Simulation summary

Formula & Space group & Theory & Remark & Heat of formation [eV/atom] \\
\hline
NiAg & P-6m2 & PBEsol & - & 0.28 \\
La2MnAlO6 & R-3 & PBEsol & doubtful: it includes the strain energy of another functional's geometry & -2.99 \\
ordered Ta0.5Nb0.5N & P-6 & PW91 & - & -1.45 \\
InGaAlSb3 & P3m1 & LDA & - & -0.13 \\
Na2H3 & R-3c & r2SCAN & - & 0.31 \\
Cd2InFeO5 & P6_3/mmc & PBE+U & - & -1.58 \\
CuNiS2 & P-6m2 & LDA & doubtful: it includes the strain energy of another functional's geometry & -0.26 \\
IrMo2Al & P4/mmm & PET-OMat-S (machine-learned potential) & - & -0.22 \\
Pb6GaBi & R-3m & PBE & - & 0.06 \\
CdYPd & P-62m & LDA & doubtful: it includes the strain energy of another functional's geometry & -0.73 \\
AlTaO4 (aluminum tantalate) & P2/c & MACE-MPA-0 (machine-learned potential) & - & -3.09 \\
beta-sodium thioantimonate & - & r2SCAN & - & -0.95 \\